Simulation summary

DFT-r2SCAN run on RhCuZn2 (Fm-3m) finished: L* (CIELAB colour) = 81, colour parameter a* = -1, colour coordinate b* = 14, C* = 14
DFT-r2SCAN run on LaMgPd2Al (P4/nmm) finished: L* (CIELAB colour) = 81, colour parameter a* = -1, colour coordinate b* = 11, C* = 11
DFT-r2SCAN run on Zr5Rh6In (Immm) finished: L* (CIELAB colour) = 72, colour parameter a* = 4, colour coordinate b* = 1, C* = 4
DFT-r2SCAN run on Ca2RhPdZn (Imm2) finished: L* (CIELAB colour) = 75, colour parameter a* = 2, colour coordinate b* = 3, C* = 3